When SiH3(NMe2) adsorbed on bare bixbyite Y2O3(111) (coverage 0.52 per nm², intact) is calculated with RPBE-D3//r2SCAN+rVV10 (remark: not checked against measurements), the adsorption energy (negative if bound) is -1.31 eV.
We ran RPBE on the (213̄2)-twin boundary in AlB₂-prototype TiB₂ (remark: not checked against measurements) and found that its grain boundary energy is 3.342 J/m^2.
We ran DFT-r2SCAN on a Re atom occupying a Zr lattice site in polar orthorhombic ZrO₂ and found that its net atomic charge of Re from Bader analysis, defect charge state +3 is 3.07 e, its net atomic charge of Re from Bader analysis, defect charge state +2 is 2.84 e, its net atomic charge of Re from Bader analysis, defect charge state +1 is 2.59 e, its net atomic charge of Re from Bader analysis, defect charge state 0 is 2.28 e, its net atomic charge of Re from Bader analysis, defect charge state -1 is 1.88 e and its net atomic charge of Re from Bader analysis, defect charge state -2 is 1.46 e.
We ran r2SCAN+rVV10 on SiMe3(NHSiMe3) adsorbed on bare cubic TaN(100), distorted (coverage 0.65 per nm², intact) (remark: the thin slab distorts; the surface is metastable, as it has a lower form; at best metastable, as a reacted form is lower in r2SCAN+rVV10) and found that its minimum C-Ta distance between adsorbate C and surface Ta is 2.68 angstrom, its minimum N-Ta distance between adsorbate N and surface Ta is 2.50 angstrom, its minimum H-Ta distance between adsorbate H and surface Ta is 2.30 angstrom, its maximum adsorption-induced Si–N bond length change is 0.072 angstrom, its maximum adsorption-induced N–H bond length change is 0.018 angstrom and its maximum adsorption-induced C–H bond length change is 0.010 angstrom.
When a gain peak (mostly the antisymmetric C-H stretch of CH3 bonded to C) in the infrared difference spectrum (after less before, reacting groups only, field normal to the surface, 20 cm-1 line width) of the step Hf(NEtMe)4 → Hf(NEtMe)3* + NEtMe* on bare α-quartz SiO2(0001), closed by siloxane bridges (1.4 nm² cell) is calculated with r2SCAN+rVV10 (remark: such values missed their lab check in r2SCAN+rVV10; the product may have lower forms), the harmonic frequency ω is 3094 cm^-1.
We ran ωB97M-V//ωB97X-D3(BJ) on the H⁻ + CHF₂CHCF₃⁺ (rearranged) ion-pair channel of gas-phase CF₃CH₂CHF₂ under electron impact (parent molecule: 1,1,1,3,3-pentafluoropropane) (remark: not checked against measurements) and found that its thermochemical threshold at 0 K is 12.67 eV.
When Rh2P (Fm-3m) ((110) top surface, current along [1-10], single crystal with fully diffuse surfaces) is calculated with r2SCAN + a Boltzmann size-effect model (remark: not checked against measurements; its bulk resistivity comes from a calculation that missed its lab check), the resistivity of a 5 nm wide square wire at 295 K is 23.9 uOhm cm, the resistivity of a 10 nm wide square wire at 295 K is 13.8 uOhm cm and the resistivity of a 20 nm wide square wire at 295 K is 8.67 uOhm cm.
When the gas-phase dissociative electron attachment e⁻ + SiHF2Br → SiHF2⁻ + Br is calculated with PBE0-D3(BJ)//ωB97X-D3(BJ) (remark: not checked against measurements), the thermochemical threshold at 0 K is 2.53 eV.
We ran harmonic transition-state theory on r2SCAN+rVV10//rev-vdW-DF2 on the dissociation of adsorbed O₂ into 2 adsorbed O atoms on Rh(111) at an EtCp coverage of 1.9 nm⁻² (1.57 nm² cell) (remark: the same calculation in rev-vdW-DF2 missed its lab check on clean surfaces' barriers; any barrier to entering the layer is left out; the slab's lower magnetic state isn't used) and found that its log10 of the reactive sticking coefficient at 300 °C, neglecting site blocking by the layer is 0.0.
We ran LAK on r2SCAN geometries on GaN (P63mc) with S on 2.08% of the N sites (9.2×10²⁰ cm⁻³) (periodic array of neutral dopants, at the undoped r2SCAN lattice, no spin-orbit coupling) (remark: not checked against measurements) and found that its number of free electrons donated by each dopant atom is 1.
We ran HSE06 + Boltzmann transport with a constant relaxation time on SrPd₂P₂ (I4/mmm) (r2SCAN structure) (remark: the same calculation in r2SCAN missed its lab check on Hall coefficients for a constant mean free path; the mean Hall coefficient's sign depends on the scattering that is assumed) and found that its ordinary low-field Hall coefficient R_H for B ∥ a at 295 K (negative for electrons) is -0.411 ×10⁻¹⁰ m³/C, its R_H (ordinary, B → 0, B ∥ c, T = 295 K, negative if electron-like) is 0.278 ×10⁻¹⁰ m³/C and its ordinary ⟨R_H⟩ (295 K, B → 0, orientation average) is -0.182 ×10⁻¹⁰ m³/C.
When polar orthorhombic (Pca2_1) HfO₂, La on 6.25% of cation sites, Gd on 6.25% of cation sites, compensating O vacancies on 3.12% of O sites (stress-free, one quasi-random Hf28La2Gd2O62 cell, uniform polarization reversal through the tetragonal structure) is calculated with r2SCAN+rVV10 (remark: not checked against measurements; includes an atom's hop to another site), the energy barrier to polarisation reversal, ΔE_b is 28.1 meV per formula unit, the reaction energy of polarization switching, E_final − E_initial, without dopant rearrangement is 4.3 meV per formula unit and the spontaneous polarisation along c, taken as half the switched charge is 37.1 μC/cm².
When the gas-phase protolysis WF6 + N2H4 → W(NH2NH)F5 + HF is calculated with CCSD(T)//ωB97X-D3(BJ) (remark: the same calculation in ωB97M-V missed its lab check on transition metals' reaction enthalpies), the enthalpy change of the reaction at 298 K is -3.4 kJ/mol.
When Cl substituting for Ti at the coincidence interface of C54 TiSi2(001) with bcc Ta(110) (substituting for Ti 0.3 Å from the interface plane, one solute atom per 1.18 nm², matched at 6:15 surface cells, rotated by 10.7°, Ta strained by 1.6% and 0.2%, with a the shortest axis and c the longest) is calculated with DFT-r2SCAN (remark: not checked against measurements; an idealized interface, with no sites tried inside the Ta), the energy of the segregated solute minus that of the solute on a substitutional site in bulk TiSi₂ is -2.32 eV.
We ran PBE0-D3(BJ)//ωB97X-D3(BJ) on the product complex of the gas-phase reaction RuCp2 + Si(NH2)4 → Ru(NHSi(NH2)3)Cp + CpH (singlet; second reactant: a molecular model of an amino group; surface modeled: silicon nitride) (remark: not checked against measurements) and found that its ΔH_298 with respect to the isolated reactants is 148.9 kJ/mol.
We ran DFT-r2SCAN on rhombohedral InGaZnO₄ (R3m) with Ge substituting for 11.1% of the Ga (1.4×10²¹ dopants per cm³) (crystal with Ga and Zn in separate layers, periodic array of neutral dopants, at the undoped r2SCAN lattice, site symmetry m) (remark: not checked against measurements; the cell's shape limits the site symmetry) and found that its mean bond distance between the germanium atom and its first neighbours is 1.860 angstrom, its length of the shortest bond to germanium is 1.835 angstrom, its longest bond distance from Ge to its first coordination shell is 1.909 angstrom, its shift of Ge away from its nominal lattice site is 0.01 angstrom and its average nearest-neighbor distance of the replaced atom in the undoped crystal is 1.932 angstrom.
When gaseous HfCp2Br2 (name: dibromobis(cyclopentadienyl)hafnium) is calculated with binary-encounter-Bethe (BEB) theory on Hartree-Fock orbitals with an ωB97M-V threshold (remark: not checked against measurements; Hartree-Fock's electronic state may differ from DFT's), the ionization rate constant K_iz for Maxwellian electrons at T_e = 2 eV is 1.2e-15 m³/s, the ionization rate constant K_iz for Maxwellian electrons at T_e = 3 eV is 8.8e-15 m³/s, the ionization rate constant K_iz for Maxwellian electrons at T_e = 5 eV is 5.1e-14 m³/s and the ionization rate constant K_iz for Maxwellian electrons at T_e = 10 eV is 2.4e-13 m³/s.
We ran DFT-r2SCAN on interstitial C in monoclinic HfO2 (P21/c) (net spin 1 μB at charge -3 and 0 μB at charge -4, in a metastable form at charge -3) (remark: one charge is never the lowest (negative U); the same atoms are lower as another defect; this method missed its lab check) and found that its (4-/3-) defect level above the top of the valence band is 3.15 eV and its (4-/3-) defect level below the bottom of the conduction band is 1.43 eV.
We ran LAK on r2SCAN geometries on InAs:Sn (F-43m, N_Sn = 5.6×10²⁰ cm⁻³, 3.12% of In sites) (periodic array of neutral dopants, at the undoped r2SCAN+rVV10 lattice, no spin-orbit coupling) (remark: the same calculation in HSE06 missed its lab check; the sampled k-points may miss some valleys) and found that its optical (conductivity) effective mass of electrons is 0.264 m_e and its ħω_p is 1.70 eV.
When an O atom (neighbours Zn at 1.97 Å (which has 4 O), Zn at 2.00 Å (4 O), Zn at 2.05 Å (4 O), Zn at 2.16 Å (4 O); 1.97 Å from the defect) at an O vacancy (charge +2; the missing O was bonded to 2 In and 2 Zn; nearest metals Zn at 1.8 Å, Zn at 2.4 Å, In at 2.6 Å, Zn at 2.6 Å and In at 2.7 Å) in non-crystalline In-Zn oxide of metal composition In:Zn = 1:3 (1 eV broadening, energy scale calibrated to ZnO's measured peak) is calculated with LAK with a full core hole on r2SCAN geometries (remark: such values missed their lab check; a learned potential made the glass), the leading-edge position of the O K-edge XAS at σ_abs = 0.25 Mb is 531.34 eV, the O K-edge absorption centroid position in the 528–548 eV window is 538.42 eV, the energy of the 1st of 4 peaks in the oxygen K-edge X-ray absorption spectrum is 533.5 eV, the O K-edge absorption peak energy (2nd of 4 peaks) is 536.4 eV, the O K-edge XANES peak position (peak 3 of 4) is 542.2 eV and the O K-edge XAS peak position (4th of 4 peaks) is 546.5 eV.
We ran scalar-relativistic r2SCAN on a two-atom system of uncharged H and V in free space (lowest electronic state found) and found that its energy of the highest occupied orbital at an internuclear distance of 0.25 Å is -3.40 eV, its energy of the highest occupied orbital at an internuclear distance of 0.3 Å is -3.26 eV, its energy of the highest occupied orbital at an internuclear distance of 0.35 Å is -3.19 eV, its energy of the highest occupied orbital at an internuclear distance of 0.4 Å is -3.14 eV, its energy of the highest occupied orbital at an internuclear distance of 0.45 Å is -3.08 eV and its energy of the highest occupied orbital at an internuclear distance of 0.5 Å is -3.03 eV.
We ran r2SCAN+rVV10 on polar orthorhombic (Pca21) ZrO₂ with Y on 6.25% of the cation sites and compensating vacancies on 1.56% of the O sites, with the dopants filling adjacent cation planes in turn, normal to the polar phase's b axis (stress-free, Zr30Y2O63 cell) (remark: not checked against measurements) and found that its computed E_gap (counting any defect levels) is 3.8 eV.
When a SrRuO₃/t-PbTiO₃ (P4mm)/SrRuO₃ (001) junction with RuO₂-terminated electrodes at zero bias (short circuit) (21 cation planes thick, ending in PbO, cubic perovskite SrRuO3 strained to fit the film, abrupt single-domain model, at the interface that the polarization points away from) is calculated with r2SCAN+rVV10 (remark: not checked against measurements), the interlayer spacing between the last cation layer of the film and the first electrode layer is 2.35 angstrom, the interface-plane rumpling on the electrode side is 0.12 angstrom, the QTAIM charge per unit area on the closer half of the electrode is 0.25 e/nm², the average Bader charge of the film's outermost O atoms is -1.08 e and the Δz_max of the film's O beyond its outermost cations is 0.35 angstrom.
When an O atom (neighbours Zn at 1.95 Å (which has 4 O), Zn at 1.97 Å (4 O), In at 2.14 Å (6 O), In at 2.28 Å (6 O)) in amorphous InGaZnO4 (defect-free, quenched sample 2, 1 eV broadening, energy scale calibrated to ZnO's measured peak) is calculated with r2SCAN with half a core hole (remark: such values missed their lab check; a learned potential made the glass), the leading-edge position of the O K-edge XAS at σ_abs = 0.25 Mb is 531.58 eV, the O K-edge absorption centroid position in the 528–548 eV window is 538.67 eV, the energy of the 1st of 2 peaks in the oxygen K-edge X-ray absorption spectrum is 533.6 eV and the O K-edge absorption peak energy (2nd of 2 peaks) is 538.5 eV.
We ran r2SCAN + a Boltzmann size-effect model on YMgCu₄ (F4̄3m) ((111) top surface, current in that plane and perpendicular to [10-1], single crystal with fully diffuse surfaces) (remark: not checked against measurements; its bulk resistivity comes from a calculation that missed its lab check) and found that its film resistivity ρ at t = 5 nm, T = 295 K is 27.1 uOhm cm, its film resistivity ρ at t = 10 nm, T = 295 K is 20.0 uOhm cm and its film resistivity ρ at t = 20 nm, T = 295 K is 16.5 uOhm cm.
We ran DFT-PBEsol on perovskite SrTiO₃:Y,Ta (1 Y_Ti + 1 Ta_Ti per 4 f.u.) (lowest arrangement found, stress-free, space group P1, pseudocubic axes a ≤ b ≤ c) (remark: not checked against measurements; the cell is polar, so this may be a frozen ferroelectric's response; omits the quantum motion that keeps real SrTiO3 non-polar; includes local shifts around the defects) and found that its P_ion (formal charges) is 21.0 μC/cm².
We ran r2SCAN+rVV10 on Si(nPr)(OMe)3 adsorbed on bare Ru(0001) (coverage 0.63 per nm², intact) and found that its total Bader charge summed over the adsorbate atoms, net of nuclear charge is -0.02 e and its change in surface work function due to the adsorbate is -1.21 eV.
When an In atom (bonded to 6 O at 2.12 to 2.25 Å) in amorphous In₂O₃ (defect-free, quenched sample 1) is calculated with HSE06 on r2SCAN geometries (remark: such values missed their lab check, which had only other elements; a learned potential made the glass; the sign means little, as η is near 1), the quadrupole coupling constant C_Q of ¹¹⁵In is -134 MHz.
When a two-atom system of uncharged Al and Si in free space (lowest electronic state found, relative to the separate atoms) is calculated with scalar-relativistic CCSD(T) (remark: not checked against measurements), the V(r = 1.5 Å) is 7.446 eV, the V(r = 1.6 Å) is 4.323 eV, the V(r = 1.8 Å) is 0.571 eV, the V(r = 2 Å) is -1.344 eV and the V(r = 2.2 Å) is -2.223 eV.
We ran DFT-PBEsol on Sn at the Σ19 (116)[11̄0] symmetric tilt grain boundary in bcc Mo (one solute atom per 0.61 nm²) (remark: only its sign in r2SCAN was checked against measurements) and found that its ΔW_sep per solute atom (Rice-Wang), solute at the most stable site of either fracture surface, negative for embrittlement is -1.61 eV.
We ran DFT-HSE06 on Fe at an interstitial site in Si-I (charge 0, spin 1, about Td symmetry, nucleus: Si with 4 Si at 2.35 to 2.36 Å, 4.72 Å from the atom with the most spin, mean of 4 alike) and found that its Voronoi spin population of the atom is -0.005 electrons and its local p-channel spin population (PAW-sphere projection) is -0.001 electrons.
When the reaction Al-O + H2O → Al-OH + H-O of one molecule with one Al-O bond in a-Al₃O₃N (at one 1.85 Å bond picked for a low transition state, with the attacked Al bonded to 4 O and 1 N, and the leaving O to 3 Al at angles of 132° and 139° to the bond) is calculated with PBE0-D3(BJ) on r2SCAN+rVV10 geometries (remark: a learned potential made the glass), the computed E_LUMO − E_HOMO at Γ for the starting cell without the molecule is 5.35 eV, the computed supercell band gap at Γ with the unreacted molecule nearby is 5.29 eV and the computed band gap E_g of the simulation cell (Γ point, product) is 5.49 eV.